{"formula": "MoTi15Bi16O56", "sg": "P-1, No. 2", "xc": "r²SCAN", "remark": "the magnetic order is undecided", "largest atomic moment [μB]": 1.02, "magnetisation [T]": 0.02}
{"formula": "Mn4SrO8", "sg": "C2/m, No. 12", "xc": "r²SCAN", "largest atomic moment [μB]": 3.22, "magnetisation [T]": 0.00, "lead of parallel spins over the best other order [meV per magnetic atom]": -16}
{"formula": "AuIrBa3", "sg": "P2_1/m, No. 11", "xc": "r²SCAN", "remark": "the magnetic order is undecided", "largest atomic moment [μB]": 0.03, "magnetisation [T]": 0.01, "size of the spin polarisation at Fermi level [%]": 13}
{"formula": "RhCoTi2", "sg": "P4/mmm, No. 123", "xc": "r²SCAN", "largest atomic moment [μB]": 1.56, "magnetisation [T]": 0.00, "size of the spin polarisation at Fermi level [%]": 0.00, "lead of parallel spins over the best other order [meV per magnetic atom]": -12}
{"formula": "MnFe2Co3", "sg": "P-3m1", "xc": "r²SCAN", "largest atomic moment [μB]": 3.26, "magnetisation [T]": 2.36, "size of the spin polarisation at Fermi level [%]": 78, "lead of parallel spins over the best other order [meV per magnetic atom]": 210}
{"formula": "L21 AlZrCo2", "xc": "r²SCAN+rVV10", "largest atomic moment [μB]": 1.24, "magnetisation [T]": 0.00, "size of the spin polarisation at Fermi level [%]": 0.00, "lead of parallel spins over the best other order [meV per magnetic atom]": -49, "observed": "saturation moment per atom 0.152 μB (at 4.2 or 5 K)"}
{"formula": "Rh15CoNi8O32", "sg": "P-1, No. 2", "xc": "HSE", "remark": "the magnetic order is undecided", "largest atomic moment [μB]": 1.67, "magnetisation [T]": 0.00, "lead of parallel spins over the best other order [meV per magnetic atom]": -1}
{"formula": "NiC8O2N6H12S2", "sg": "P21/c", "xc": "r²SCAN+rVV10", "largest atomic moment [μB]": 1.67, "magnetisation [T]": 0.00, "lead of parallel spins over the best other order [meV per magnetic atom]": -1}